GeTeI in P-1 by r2SCAN+D3(BJ) => calculated VBM–CBM gap 0.3 eV
MnBeZn2O4 in I-42m, -0.8% uniaxial strain along [110] by PBEsol => calculated VBM–CBM gap 0.0 eV